Calculations on a free-standing 2D crystal of PtTa$_2$S$_4$Se$_2$ (#12) (2-layer) with HSE06+D3(BJ) (remark: doubtful) yield an E$_{vac}$ − E$_F$ of 5.32 eV.
With r2SCAN+SOC, we obtain for a SrMgAu$_5$(100) slab (#119) (3.6-Å-thick slab) an E$_{vac}$ − E$_F$ of 4.81 eV.
With r2SCAN, we obtain for a (110)-oriented film of MgZrZn$_2$ (~12 Å thick) an E$_{vac}$ − E$_F$ of 4.37 eV.
Calculations on a Sr$_2$PtI(001) slab (#11) (9.0-Å-thick slab) with HSE06 yield an E$_{vac}$ − E$_F$ of 3.03 eV.
Calculations on a CaMgIn(10-10) slab (#189) (13.8-Å-thick slab) with PBEsol yield an E$_{vac}$ − E$_F$ of 3.19 eV.
With PBEsol, we obtain for a NbRu$_3$Ge$_2$(110) slab (#123) (10.6-Å-thick slab) an E$_{vac}$ − E$_F$ of 4.52 eV.
Calculations on the (100) surface of TiPtAuCu (I-4m2) (11.7 Å film) with WC yield an E$_{vac}$ − E$_F$ of 4.96 eV.
With r2SCAN+SOC, we obtain for the (100) surface of CaZn2GaSi (I-4m2) (8.0 Å film) an E$_{vac}$ − E$_F$ of 4.02 eV.
Calculations on the (110) surface of Fe2Ir (C2/m) (10.5 Å film) with PBEsol yield an E$_{vac}$ − E$_F$ of 4.54 eV.
With vdW-DF2, we obtain for a Rh$_5$Ni(110) slab (#123) (3.8-Å-thick slab) an E$_{vac}$ − E$_F$ of 5.21 eV.
Calculations on a NbAu$_2$(11-20) slab (#191) (6.9-Å-thick slab) with r2SCAN yield an E$_{vac}$ − E$_F$ of 5.06 eV.
Calculations on a free-standing 2D crystal of HfZrV$_2$Se$_8$ (#12) (1-layer) with r2SCAN yield an E$_{vac}$ − E$_F$ of 5.80 eV.
With r2SCAN+D3(BJ), we obtain for a Be$_2$Zr(10-11) slab (#191) (9.2-Å-thick slab) (remark: doubtful: the cells may differ in a second way, such as a distortion that only some of them made, so their differences needn't come from the stated change) an E$_{vac}$ − E$_F$ of 3.53 eV.
Calculations on a ZrNi$_2$Al$_5$(100) slab (#139) (4.0-Å-thick slab) with HSE06 yield an E$_{vac}$ − E$_F$ of 4.28 eV.
With PBEsol+D3(BJ), we obtain for a (10-10)-oriented film of CaSn$_2$ (~12 Å thick) (remark: doubtful) an E$_{vac}$ − E$_F$ of 4.37 eV.
With HSE12s, we obtain for a WPd$_2$Ag(110) slab (#123) (3.9-Å-thick slab) an E$_{vac}$ − E$_F$ of 4.53 eV.